{"formula": "Cd3MgSe2Te2", "sg": "P3m1", "xc": "PET-OMat-S (machine-learned potential)", "remark": "without LO-TO splitting", "highest phonon wavenumber at q = 0 (without LO–TO splitting) [cm^-1]": 261}
{"formula": "ScInB2N4", "sg": "P3m1", "case": "constrained to the InAlB2N4 lattice", "xc": "GW (G0W0 from r²SCAN)", "strong-absorption edge at α = 10 × 10⁴ cm⁻¹ [eV]": 4.016, "589 nm reflectivity [%]": 18.95, "optical constant n at 589 nm": 2.542, "extinction coefficient at 589 nm": 0.000, "optical constant n at 193 nm": 2.509, "extinction coefficient at 193 nm": 1.016}